Calculated properties

GGA-PBEsol run on CoNiGeSi, (001) film, about 9 Å thick (on the ordered crystal's own axes), with Ru for the outermost Co finished: mean NN distance = 2.351 Å, thickness d from the bottommost to the topmost atom = 8.170 Å, shortest interatomic distance between a substituted site and the remainder of the film = 2.369 Å
GGA-PBE run on CNTi4 [Cmmm], neutral C vacancy defect (Vac_{C}), calculated in a cell of 24 atoms finished: N(E) within ~0.4 eV of EF = 0.645 states/eV per atom
GGA-PBEsol run on W3MoSi8 [P2/m], neutral Si vacancy (site 1 of 4), 24-atom cell finished: N(E) within ~0.4 eV of EF = 0.364 states/eV per atom
LDA run on Al5Ga2InSe5Te3 [Pm] (remark: doubtful: it includes the strain energy of another functional's geometry) finished: formation energy = -0.5 eV per atom
r2SCAN+D3(BJ) run on MgCd2Zn2Te5 [R3m], (11-20) surface, 8.9 Å film (remark: doubtful: it includes the strain energy of another functional's geometry) finished: surface energy per unit area = 0.4 J/m²
GGA-PBEsol run on MoSiC2 [P63mc], Sb substituting for Si, 1 in 8 finished: N(E) within ~0.4 eV of EF = 0.473 states/eV per atom
PBE+D3(BJ) run on ordered HfS0.5Se1.5 [P3m1], -2% biaxial strain in the (0001) plane finished: computed gap between the highest occupied and lowest unoccupied levels = 0.000 eV
MACE-MPA-0 (machine-learned potential) run on Ge3SSeTe [Cm], (010) facet, slab thickness = 4.0 Å finished: surface energy per unit area = 0.2 J/m²